Crystal; Space group; System; Functional; Remark; Result
GaBeSiBN4(101) surface; #82; -; DFT-r2SCAN; -; surface energy σ 2.74 J m-2
Ta4Hf2LuN8; #10; -; DFT-r2SCAN; -; "theoretical density 12.78 g/cm^3; decomposition energy ΔEd (compound minus competing phases) 118 meV atom⁻¹; E_coh 7.32 eV atom⁻¹; density of states at the Fermi energy 0.10 per eV per atom"
AlCuSc2(111) surface; #225; -; DFT-r2SCAN; -; surface energy σ 1.41 J m-2
ZrGe; #198; -; DFT-r2SCAN; -; net magnetization 0.00 μB per atom
MnCoSr2Si2O10; #14; -; DFT-HSE06; -; theoretical E_gap 1.59 eV
Al17CuBa7Se32; #1; -; DFT-r2SCAN; -; theoretical E_gap 2.20 eV
BaAl2C2; I4/mmm; -; DFT-r2SCAN; -; "theoretical density 4.59 g/cm^3; decomposition energy ΔEd (compound minus competing phases) 17 meV atom⁻¹; E_coh 5.10 eV atom⁻¹"
Ir7Mn4Ge6(211) surface; #229; slab: large; RPBE; -; DFT-RPBE adsorption energy E_ads of H -0.57 eV
β-MgMoO4; C2/m; interstitial H; r²SCAN, against HSE06's band edges; -; "acceptor transition level relative to the valence band maximum 4.73 eV; formation energy of interstitial H⁺ with the Fermi level at the valence band maximum (H2 gas reference) -2.17 eV"
BiScS3; Pnma; (100) surface, slab: large; the study of adsorption in HSE06 (starting from r²SCAN+rVV10's structures); at this coverage; HSE06-calculated hydrogen adsorption energy ΔE_H 0.25 eV
Re3Co; P63/mmc; (0001) surface; RPBE; -; non-dissociative N2 adsorption energy with the RPBE functional -0.38 eV
SrSb3S3Br5; P1; -; DFT-HSE06; -; theoretical E_gap 2.51 eV